DFT results

When AlCl3 on hydroxyl-covered wurtzite ZnO(0001), bridging OH density 5.6 nm⁻² (not dissociated, surface concentration 0.92E14 cm-2) is calculated with RPA+rSE@PBEsol//r²SCAN+rVV10 (remark: not checked against measurements; partly dissociated, with a bond stretched by over 18%; the slab has an unscreened polarization field; counts from the monomer, though the vapour can be largely dimers; at best metastable, as a reacted form is lower in r2SCAN+rVV10; a bond of the surface opens), the adsorbate binding energy E_b (more negative = stronger binding) is -3.62 eV.
When the reaction C4H7O2* + H* → C3H8 + CO2* at a full inhibitor layer of butanoic acid (bound by nPrCOOH + OH* → C4H7O2* + H2O; 4.5 per nm²) on amorphous Al2O3 with 7.2 OH per nm² (1.11 nm² cell) is calculated with HSE06-D3(BJ)//r²SCAN+rVV10 (remark: r2SCAN+rVV10 missed its lab check on layers' densities and losses; one patch of a glass that a learned potential made; the slab has a lower form), the activation energy E_a is 2.78 eV.
We ran ωB97X-D3(BJ) on gaseous Ga(NMe3)⁺ (singlet, cation of: (trimethylamine)gallium) and found that its Ga-N internuclear distance is 2.161 Å.
We ran r²SCAN+rVV10 on the reaction F(g) → F(surface) on W(110) + 10.6 F/nm² (adsorbed on the bare surface) (0.85 nm² slab cell) (remark: this method missed its lab check) and found that its integral reaction energy at this coverage, averaged from zero coverage is -5.06 eV.
When Y on Si's site in 3C-SiC (F-43m) (charge -1, no free-carrier scattering, 1e20 defects/cm³) is calculated with HSE06 (partly with r²SCAN force constants) + T-matrix and Boltzmann transport (remark: the same calculation in r2SCAN missed its lab check on dopants that give free carriers; the defect's scattering is probably a little low; from a small supercell, whose images affect the defect strongly), the average phonon-defect relaxation rate 1/τ at 2 THz, force-constant change only is 0.45 ns⁻¹, the average phonon-defect relaxation rate 1/τ at 3 THz, force-constant change only is 2.9 ns⁻¹, the average phonon-defect relaxation rate 1/τ at 4 THz, force-constant change only is 15 ns⁻¹, the average phonon-defect relaxation rate 1/τ at 6 THz, force-constant change only is 300 ns⁻¹, the average phonon-defect relaxation rate 1/τ at 8 THz, force-constant change only is 150 ns⁻¹ and the average phonon-defect relaxation rate 1/τ at 12 THz, force-constant change only is 43 ns⁻¹.
We ran ωB97M-V/C-PCM//B3LYP-D4 on the acid hydrolysis of the Si–Br bond in Si(SiH3)3–Br (a cluster model of halogen-etched silicon) by H3O⁺ in aqueous solution (associative attack at 1 molar etchant, with 3 more water molecules included explicitly) (remark: this method missed its lab check; probably too high, as the hydronium must stay beside the bond) and found that its free energy ΔG of the reaction intermediate referenced to infinitely separated reactants (adduct, 25 °C) is 72.8 kJ mol⁻¹ and its Gibbs free energy of the product complex relative to the separated reactants at 25 °C is 79.9 kJ mol⁻¹.
When the gas-phase dissociative electron attachment e⁻ + ZnEt(SMe) → ZnEt + SMe⁻ is calculated with B2GP-PLYP-D3(BJ)//ωB97X-D3(BJ) (remark: not checked against measurements), the thermochemical threshold E_th(0 K) is 1.56 eV.
We ran transition-state theory on HSE06-D3(BJ)//r²SCAN+rVV10 on the reaction [C4H9O3P]H* + MoCl5 → [C4H9O3P]MoCl4* + HCl at a full inhibitor layer of butylphosphonic acid (bound by BuPO3H2 + OH* → PC4H10O3* + H2O; 3.3 per nm²), less one molecule per cell, on amorphous HfO2 with 6.7 OH per nm² (1.19 nm² cell, gas at 10 Pa) (remark: not checked against measurements; from a constrained structure, not a true saddle; one patch of a glass that a learned potential made; the true top may be higher; with estimated vibrations) and found that its log10 of the net turnover frequency in s⁻¹ at 250 °C, neglecting competing reactions is -5.4, its log10 of the net turnover frequency in s⁻¹ at 400 °C, neglecting competing reactions is -4.6 and its log10 of the net turnover frequency in s⁻¹ at 550 °C, neglecting competing reactions is -4.1.
When HfCl4 adsorbed on a full inhibitor layer of CF3COOH (bound by CF3COOH + OH* → C2O2F3* + H2O; 3.4 per nm²), less one molecule per cell, on amorphous SiO2 with 4.1 OH/nm² (in-plane cell area 1.45 nm²) is calculated with r²SCAN+rVV10 (remark: one patch of a glass that a learned potential made; the slab has a lower form), the minimum Cl(molecule)–H(surface) distance is 2.45 Å, the minimum Hf(molecule)–O(surface) distance is 2.42 Å, the closest approach of the molecule's Hf to any inhibitor O atom is 2.30 Å, the Δz of the precursor's Hf from the undisturbed layer's top heavy atom, positive above it is -2.1 Å and the total Bader charge of the adsorbed molecule is -0.01 e.
We ran ωB97M(2) with measured sublimation enthalpies and rev-vdW-DF2's formation energy of the solid on the reaction Ti(CH3)2Cp2(g) + 2 SiH2Cl2(g) → TiSi2(s) + 12/5 CpH(g) + 4/5 H2(g) + 4 HCl(g) (remark: the same calculation in ωB97M-V missed its lab check) and found that its ΔH_r at 298 K is 3.89 eV.
When an O atom (bonded to 3 Ga at 1.82 to 2.07 Å) in Ga2O3 in the amorphous phase (pristine structure from quench run 4) is calculated with HSE06 on r²SCAN geometries (remark: such values missed their lab check; a learned potential made the glass), the C_Q(¹⁷O) is 5.02 MHz.
When Pt_2 cluster adsorbed on Cu(100) (unreacted with the surface) is calculated with RPBE (remark: the same calculation in r2SCAN+rVV10 missed its lab check), the energy of the heaped or upright form less the flat-lying form is 2.21 eV.
When gaseous GeH2(py) (name: dihydrido(pyridine)germanium) is calculated with ωB97M-V without VV10//ωB97X-D3(BJ), the total dipole moment is 6.46 D.
We ran r²SCAN+rVV10 with HSE06 band edges + a polaron self-interaction correction on N on Se's site in cristobalite-like GeSe2 (I-42d) (in the growth that favours it most, with chemical potentials relative to the elements of -1.03 eV for N and -0.42 eV for Se) (remark: not checked against measurements) and found that its formation energy in the 0 charge state with the Fermi level at the valence band maximum is 3.08 eV.
We ran r²SCAN on an N dangling bond (backed by two Si) near the interface of SiO2 on Si3N4 (0.4 Å into the amorphous Si3N4 from interface 1) (remark: one site in one model; the glass itself may hold the carrier; the same calculation in HSE06 missed its lab check) and found that its Fermi level above the amorphous Si3N4 VBM at which charge states 0 and -1 have equal formation energy is 0.25 eV.
When a substrate-free ZrO2 film 2 cation layers thick, cut parallel to the (001) plane of the tetragonal P42/nmc crystal (Miller indices refer to a 3.6 × 3.6 × 5.2 Å cell, 2 O per 26 Å² cell on each surface replaced by 2 F each) is calculated with PBEsol on r²SCAN+rVV10 geometries (remark: not checked against measurements; the film left that phase as it relaxed, and what it became depends on the search), the surface excess energy per unit area, averaged over the top and bottom surfaces and referenced to the crystal and free HF and H2O at 0 K is -1.230 J/m², the relative energy ΔE with the bulk m-phase (P21/c) and isolated HF and H2O at 0 K as reference states is -913.0 meV per cation, the E(products) − E(reactants) per O replaced by 2 F when the clean slab reacts with HF and liberates H2O is -1.998 eV and the magnitude of the vacuum-level offset between the two faces is 0.00 eV.